DFT results

With DFT-PBE, we obtain for the (100) surface plane of hafnium zirconium nitride (HfZrN) [No. 31] (film 6.6 angstroms in thickness) a near-Fermi-level density of states (DOS, window half-width ≈ 0.2 eV) of 0.924 states/eV per atom. Calculations on the (100) surface plane of TiSiO4 [No. 65] (film 15.7 angstroms in thickness) with PW91 yield a VBM depth below vacuum of 7.58 eV. With DFT-HSE06, we obtain for the (010) surface of YScInN3 [Imm2] (4.7 Å film) a VBM depth below vacuum of 4.35 eV. With DFT-PBEsol, we obtain for lanthanum rhodium silicide (LaRhSi3) [No. 107] an average volume per atom of 17.7 Å³ per atom. With DFT (LDA), we obtain for δ-AuSn a near-Fermi-level density of states (DOS, window half-width ≈ 0.4 eV) of 0.338 states/eV per atom. Calculations on B substituting for Be in BeGeP2 [I-42d] (1 in 8) with revPBE yield a computed max. energy gap near EF of 0.606 eV and a computed E_LUMO − E_HOMO of 0.000 eV. With DFT-PBEsol, we obtain for neutral Rh on the Co site (site 2 of 2) in Rh-Co-Ni-Al compound RhCoNiAl3 [No. 71] (supercell of 24 atoms) a near-Fermi-level density of states (DOS, window half-width ≈ 0.4 eV) of 0.516 states/eV per atom, an electron spin polarization in an energy window around EF of 1.68 %, a net magnetic moment of the simulation cell (spin only) of 0.877 μB and a maximum spin magnetic moment on a single atom of 0.341 μB. Calculations on NbSSe [Pm] with vdW-DF-cx (remark: doubtful) yield a near-Fermi-level density of states (DOS, window half-width ≈ 0.4 eV) of 0.650 states/eV per atom. Calculations on Te substituting for I in rock-salt RbI [Fm-3m] (1 in 16) with MACE-MPA-0 (machine-learned potential) yield a ΔE_sub of 1.78 eV. With DFT-PBEsol, we obtain for the Cu-Sn compound CuSn4 [No. 68] a lattice parameter along the a axis of 6.290 Å, a b lattice parameter of 11.82 Å, a cell parameter along the c axis of 6.280 Å, a crystal density of 7.662 g/cm^3, an average nearest-neighbor distance ⟨dNN⟩ of 2.754 Å and a shortest nearest-neighbor distance of 2.754 Å. With DFT-r2SCAN, we obtain for CGeSi6 [No. 156] a near-Fermi-level density of states (DOS, window half-width ≈ 0.4 eV) of 0.088 states/eV per atom. Calculations on a 2D sheet of Bi2InSbTe3Se3 [No. 8] (thickness 1 layer) with PBE+D3(BJ) yield a computed minimum direct band gap of 0.992 eV. Calculations on neutral Se on the Bi site (site 1 of 4) in ordered Bi2Se1.5Te1.5 [No. 8] (supercell of 30 atoms) with DFT-HSE06 (remark: doubtful: the run may have ended in a false, metastable or unconverged electronic or spin state) yield a computed max. energy gap near EF of 0.296 eV, a computed E_LUMO − E_HOMO of 0.000 eV, a net magnetic moment of the simulation cell (spin only) of 0.000 μB and a maximum spin magnetic moment on a single atom of 0.000 μB. Calculations on neutral S on the Te site in Li3NbS2Te2 [No. 35] (relative to the pure elements, supercell of 32 atoms) with DFT-PBE (remark: doubtful: it includes the strain energy of another functional's geometry) yield a formation energy of -1.15 eV. Calculations on the (100) surface plane of LaSbTe [No. 129] (film 6.5 angstroms in thickness) with PET-OMAD-S (machine-learned potential) yield an E_surf of 0.76 J/m². With DFT-PBE, we obtain for the (001) surface plane of FeB-type MnB (film 4.1 angstroms in thickness) (remark: doubtful) an E_surf of 2.98 J/m². With DFT-PBE, we obtain for the (101) surface plane of ThCr2Si2-type SrCo2P2 [No. 139] (film 10.6 angstroms in thickness) a near-Fermi-level density of states (DOS, window half-width ≈ 0.2 eV) of 0.639 states/eV per atom. Calculations on ordered CaZr0.5Hf0.5O3 [No. 225] with PET-MAD-S 1.6 (machine-learned potential) yield an average volume per atom of 13.7 Å³ per atom. Calculations on neutral H at an interstitial site in rubidium thorium copper sulfide (RbThCuS3) [No. 63] (relative to the pure elements, supercell of 36 atoms) with DFT-r2SCAN yield a formation energy of 1.93 eV. Calculations on the (11-20) surface plane of rhombohedral Sb [No. 166] (film 15.1 angstroms in thickness) with DFT-PBEsol yield an average nearest-neighbor distance ⟨dNN⟩ of 2.861 Å, a z_max − z_min of the slab's atomic positions of 12.66 Å and a shortest nearest-neighbor distance of 2.804 Å. With DFT-PBE, we obtain for molybdenum phosphide (MoP) [No. 187] a near-Fermi-level density of states (DOS, window half-width ≈ 0.2 eV) of 0.380 states/eV per atom and a Fermi-surface average of vF of 6.344 10⁵ m/s. Calculations on the (110) surface of zinc-blende CdS [F-43m] (16.7 Å film) with DFT-PBE yield an E_surf of 0.35 J/m². With RPBE, we obtain for the (010) surface of ZrNb3 [Cmmm] (9.6 Å film) (remark: doubtful) a near-Fermi-level density of states (DOS, window half-width ≈ 0.2 eV) of 1.433 states/eV per atom. Calculations on a (001) film of MoGe2 (about 12 Å thick, with Al for the outermost Ge) with DFT-PBEsol yield a near-Fermi-level density of states (DOS, window half-width ≈ 0.2 eV) of 0.773 states/eV per atom.